Simulation summary

Compound, System, Functional, Remark, Result
amorphous In-Ga-Zn oxide (In:Ga:Zn = 1:3:2), "O atom (bonded to 1 In and 2 Zn; 3.87 Å from the defect) at interstitial H (charge -1; as a hydroxyl; nearest metals Zn at 2.6 Å, In at 2.6 Å, In at 2.7 Å, Ga at 3.0 Å and Ga at 3.1 Å)", LAK on r2SCAN geometries, "such values missed their lab check; a learned potential made the glass; metals trap two of the electrons, and in HSE06 such forms are almost never as stable as charge +1", ¹⁷O QCC (C_Q) 3.71 MHz
initially clean Cu(111) with 1.5 Br atoms added per nm², "recoil ejection of Br from the surface, outermost Br atom with 3 Br-Cu bonds to the surface, 3.488 eV recoil along the outward surface normal, 0.66 nm² cell, 0 K, single trajectory", r2SCAN molecular dynamics, -, force pulling the Br atom back toward the surface at 21.04 fs 1.67 eV/Å; force pulling the Br atom back toward the surface at 39.23 fs 1.62 eV/Å; force pulling the Br atom back toward the surface at 65.46 fs 1.27 eV/Å; force pulling the Br atom back toward the surface at 92.57 fs 0.83 eV/Å; force pulling the Br atom back toward the surface at 134.42 fs 0.35 eV/Å
first transition state in the aqueous cleavage of the B-N bond of B(NH2)(OH)-NHB(NH2)2 (a cluster model of boron nitride) by HF with H3O⁺, "3 further explicit waters, etchant at 1 mol/L, its parts already together, associative path; at this point: B-F forms", ωB97M-V/SMD//B3LYP-D4, -, "B-N Wiberg bond order (bond to the leaving group) 1.02; intrinsic atomic orbital (IAO) charge on the B center 0.86 e; leaving-nitrogen IAO charge -0.83 e; WBI(B–F, forming) 0.17"
amorphous SiO2 with one OH group to six Si (modelled as Si36O75H6), "one H2 molecule, at one cell's lowest site, centred 2.91 Å from the nearest atom of the undisturbed glass, closest contact H to H 2.71 Å", rev-vdW-DF2 on r2SCAN+rVV10 geometries, not checked against measurements; the glass is a bond-switching model, "solution energy (relative to the free gas, negative if bound) -0.14 eV"